Calculated properties

| Crystal | Symmetry | experimental value | Functional | Result |
|---|---|---|---|---|
| Cs2NaAlBi2 | Ibam | - | r2SCAN | atomic volume 39.6 Å³ per atom |
| V2OCl4 | #11 | - | r2SCAN+U+rVV10 | magnetic moment per atom 0.00 μ_B/atom |
| Cs8CrO5(N3)3F | P1 | - | HSE06 | theoretical minimum direct band gap 1.88 eV; theoretical energy gap including spin-orbit interaction 1.82 eV |
| aluminium orthophosphate (AlPO4) | #121 | AlPO4 (berlinite, P3121): shear modulus 33 GPa (single crystal, 298 K, isotropic average) | r2SCAN | shear modulus G 29 GPa; Young modulus 72 GPa |
| Mg6Sb3P | #206 | - | r2SCAN+rVV10 | magnetic moment per atom 0.00 μ_B/atom |
| LaCe2YO6 | P3m1 | - | r2SCAN | shear modulus G 38 GPa; Young modulus 104 GPa |
| LaCoPt4 | #191 | - | PBEsol | shear modulus G 84 GPa; Young modulus 221 GPa |
| PbFe2O4 | #1 | - | HSEsol | atomic volume 16.4 Å³ per atom |